Computed values

HSE06 gives SrNiGe2 in R-3m (remark: doubtful: it includes the strain energy of another functional's geometry) a heat of formation of -0.53 eV/atom. BEEF-vdW gives GdCoC2 in Cc (remark: doubtful: it includes the strain energy of another functional's geometry) a heat of formation of -0.36 eV/atom. r2SCAN+SOC gives Ta2NbCN2 in P3m1 (remark: doubtful: it includes the strain energy of another functional's geometry) a heat of formation of -1.01 eV/atom. r2SCAN gives Ag4CdHgSi2Se2Te6 in Cm a heat of formation of -0.22 eV/atom. PET-OMat-S+D3(BJ) (machine-learned potential) gives Sc2Sb2Se3S3 in Pm a heat of formation of -1.07 eV/atom. r2SCAN predicts that Pd2Au2Bi in P4/mbm has a heat of formation of -0.08 eV/atom. PBEsol predicts that Mg3PdAu in Cmcm has a heat of formation of -0.55 eV/atom. PET-MAD-S 1.6 (machine-learned potential) gives Zr4N5 in C2/m a heat of formation of -1.90 eV/atom. PBEsol predicts that Y3Co2Zn in P4/mmm has a heat of formation of -0.20 eV/atom. PET-MAD-S 1.6 (machine-learned potential) predicts that Ba2SrCaSe2S2 in P2/m has a heat of formation of -2.40 eV/atom. HSE06 gives Zr2Ag2In3Sn in Fmmm a heat of formation of -0.32 eV/atom. r2SCAN predicts that Hf3CuGa3 in C2/m has a heat of formation of -0.52 eV/atom. HSE06 predicts that MgZnTe2 in I-42d has a heat of formation of -0.82 eV/atom. LDA gives monoclinic BaBiO3 in C2/m a heat of formation of -2.24 eV/atom. PET-OMat-S (machine-learned potential) gives Sc8Si4TeSe3 in R-3m a heat of formation of -1.10 eV/atom. PBEsol gives Mn3PtNi4 in Cmmm a heat of formation of -0.06 eV/atom. PET-OMAD-S (machine-learned potential) predicts that ζ′-Au5Sn has a heat of formation of -0.05 eV/atom. In experiments on it, the formation enthalpy is -34.8 kJ/mol (ζ′, hcp). vdW-DF3-opt2 predicts that ZrTe in P4/nmm has a heat of formation of -0.89 eV/atom. LDA gives BeCd3Te4 in P-43m a heat of formation of -0.34 eV/atom. PBEsol predicts that Hf5Fe4Al in P4/mmm has a heat of formation of -0.33 eV/atom. r2SCAN+SOC gives Sr4Pt2Pd in R-3m a heat of formation of -0.68 eV/atom. SevenNet-l3i5 (machine-learned potential) predicts that RbGa2F7 in Cmmm has a heat of formation of -2.65 eV/atom. PBEsol gives MgLaZn2In in I-4m2 a heat of formation of -0.36 eV/atom. mBEEF predicts that Ba2As3P3 in Cm has a heat of formation of -0.75 eV/atom.